Calculated properties

* hexagonal Nb2V3Si in P63/mmc, hexagonal: DFT (r2SCAN) theoretical density 6.93 g/cc, atomisation energy per atom 5.59 eV per atom, density of states at the Fermi energy 0.82 per eV per atom
* orthorhombic NaCuSi in Pnma, orthorhombic: DFT (r2SCAN) theoretical density 3.93 g/cc, energy relative to competing phases 81 meV per atom, atomisation energy per atom 3.22 eV per atom, density of states at the Fermi energy 0.13 per eV per atom